Calculated properties

| Crystal | Case | Method | Remark | Result |
|---|---|---|---|---|
| gaseous Co(EtCp)(OH) | name: (ethylcyclopentadienyl)(hydroxo)cobalt | G0W0@ωB97X-D3(BJ)//ωB97X-D3(BJ) | not checked against measurements | vertical ionization energy from occupied level 25 (counted from the HOMO, degenerate levels as one) 14.8 eV; vertical ionization energy from occupied level 26 (counted from the HOMO, degenerate levels as one) 14.8 eV; vertical ionization energy from occupied level 27 (counted from the HOMO, degenerate levels as one) 15.5 eV; vertical ionization energy from occupied level 28 (counted from the HOMO, degenerate levels as one) 15.6 eV; vertical ionization energy from occupied level 29 (counted from the HOMO, degenerate levels as one) 15.7 eV; vertical ionization energy from occupied level 30 (counted from the HOMO, degenerate levels as one) 17.0 eV |
| gaseous Ru(CO)3(py) | name: tricarbonyl(pyridine)ruthenium | G0W0@ωB97X-D3(BJ)//ωB97X-D3(BJ) | not checked against measurements | vertical ionization energy from occupied level 25 (counted from the HOMO, degenerate levels as one) 33.6 eV |